According to PBEsol ΔSCF on r2SCAN+rVV10 geometries, a Cl atom (bonded to Al; accepting an H bond from O; Cl-Al 2.19 Å; one of 3 alike) of intact adsorbed Al2Cl6 on hydroxylated α-Al2O3(0001), with 15.3 bridging OH per nm² (coverage 0.73 per nm²) (remark: not checked against measurements; partly dissociated, with a bond stretched by over 18%) has a core-level Cl 2p3/2 binding-energy shift (relative to Cl bonded to Al in gaseous Al2Cl6) of -3.92 eV.
At the r2SCAN ΔSCF on r2SCAN+rVV10 geometries level, a Cl atom (in CH3AlCl; bonded to Al) of reacted AlMe2Cl (split into CH3AlCl2 (with Cl from the slab, on Cl) and CH3 (on Si)) on α-cristobalite SiO2(101) surface with 4.9 Cl atoms per nm² (surface concentration Γ = 0.61 nm⁻²) (remark: not checked against measurements; other products may be lower) shows a core-level Cl 2p3/2 binding-energy shift (relative to Cl bonded to Al in gaseous AlMe2Cl) of -0.67 eV, an initial-state part of the Cl 2p3/2 shift (relative to Cl bonded to Al in gaseous AlMe2Cl) of 0.00 eV and a final-state (screening) part of the Cl 2p3/2 shift (relative to Cl bonded to Al in gaseous AlMe2Cl) of -0.67 eV.
At the RPBE ΔSCF on r2SCAN+rVV10 geometries level, a Cl atom (in Cl3Hf; bonded to Hf; one of 2 alike) of reacted HfCl4 (split into Cl3Hf (on O and W) and Cl (on W)) on W(110), with half a layer of O in threefold hollows (2×1) (coverage 0.88 per nm²) (remark: not checked against measurements; other products may be lower) shows a core-level Cl 2p3/2 binding-energy shift (relative to Cl bonded to Hf in gaseous HfCl4, after adding the adsorbate-free surface's work function) of -2.45 eV.
According to PBEsol ΔSCF on r2SCAN+rVV10 geometries, a Cl atom (bonded to 3 Pt of the surface) of the adsorbed product of the step BCl3 → BCl2* + Cl* on clean Pt(111) surface (surface concentration Γ = 0.94 nm⁻²) (remark: not checked against measurements; the program warned about the relaxation's electronic state; the product may have lower forms) has a core-level Cl 2p3/2 binding-energy shift (relative to Cl bonded to B in gaseous BCl3, after adding the adsorbate-free surface's work function) of -2.43 eV.
According to RPBE ΔSCF on r2SCAN+rVV10 geometries, a Cl atom (in Cl3Si; bonded to Si) of reacted SiCl4 (split into Cl3Si (on Cu) and Cl (on Cu)) on clean Cu(100) surface (surface concentration Γ = 0.99 nm⁻²) (remark: not checked against measurements; other products may be lower) has a core-level Cl 2p3/2 binding-energy shift (relative to Cl bonded to Si in gaseous SiCl4, after adding the adsorbate-free surface's work function) of -2.98 eV.
At the RPBE ΔSCF on r2SCAN+rVV10 geometries level, a Cl atom (in CH3Cl2Si; bonded to Si, and to Ti of the surface; one of 2 alike) of reacted SiMeCl3 (split into CH3Cl2Si (on Si and Ti) and Cl (on Ti)) on bare C54-phase TiSi2(001) (surface concentration Γ = 0.64 nm⁻²) (remark: not checked against measurements; the thin slab distorts; the surface is metastable, as it has a lower form; other products may be lower) shows a core-level Cl 2p3/2 binding-energy shift (relative to Cl bonded to Si in gaseous SiMeCl3, after adding the adsorbate-free surface's work function) of -2.42 eV.
According to PBEsol ΔSCF on r2SCAN+rVV10 geometries, a Cl atom (in Cl3Si; bonded to Si, and to Hf of the surface; Cl-Si 2.15 Å, Cl-surface Hf 2.93 Å) of the adsorbed product of the step SiCl3* → SiCl2* + Cl* (earlier: Si2Cl6 dissociates at its bond to SiCl3; SiCl3 = trichlorosilyl) on bare monoclinic HfO2(-111) (coverage 0.76 per nm²) (remark: not checked against measurements; the product may have lower forms) has a core-level Cl 2p3/2 binding-energy shift (relative to Cl bonded to Si in gaseous Si2Cl6) of -2.19 eV.
According to r2SCAN ΔSCF on r2SCAN+rVV10 geometries, a Cl atom (bonded to Zr; one of 4 alike) of intact adsorbed ZrCl4 on β-Si3N4(0001) surface with 6.0 F and 6.0 NH per nm² (surface concentration Γ = 0.67 nm⁻²) (remark: not checked against measurements) has a core-level Cl 2p3/2 binding-energy shift (relative to Cl bonded to Zr in gaseous ZrCl4) of -1.38 eV, an initial-state part of the Cl 2p3/2 shift (relative to Cl bonded to Zr in gaseous ZrCl4) of -0.50 eV and a final-state (screening) part of the Cl 2p3/2 shift (relative to Cl bonded to Zr in gaseous ZrCl4) of -0.88 eV.
According to r2SCAN ΔSCF on r2SCAN+rVV10 geometries, a Cl atom (bonded to Cu of the surface) of reacted SiMe3Cl (split into C3H9Si (on Cu and O) and Cl (on Cu)) on bare Cu2O(111) (coverage 0.81 per nm²) (remark: not checked against measurements; another termination may be more stable; the surface is metastable, as it has a lower form; includes a rearrangement of the slab; other products may be lower) has a core-level Cl 2p3/2 binding-energy shift (relative to Cl bonded to Si in gaseous SiMe3Cl) of -2.20 eV, an initial-state part of the Cl 2p3/2 shift (relative to Cl bonded to Si in gaseous SiMe3Cl) of 0.09 eV and a final-state (screening) part of the Cl 2p3/2 shift (relative to Cl bonded to Si in gaseous SiMe3Cl) of -2.29 eV.
According to r2SCAN ΔSCF on r2SCAN+rVV10 geometries, a Cl atom (in AlCl2; bonded to Al) of the adsorbed product of the step AlCl3 → AlCl2* + Cl* on clean Al(111) surface (surface concentration Γ = 0.91 nm⁻²) (remark: not checked against measurements; the product may have lower forms) has a core-level Cl 2p3/2 binding-energy shift (relative to Cl bonded to Al in gaseous AlCl3, after adding the adsorbate-free surface's work function) of -3.50 eV, an initial-state part of the Cl 2p3/2 shift (relative to Cl bonded to Al in gaseous AlCl3, after adding the adsorbate-free surface's work function) of -1.23 eV and a final-state (screening) part of the Cl 2p3/2 shift (relative to Cl bonded to Al in gaseous AlCl3, after adding the adsorbate-free surface's work function) of -2.27 eV.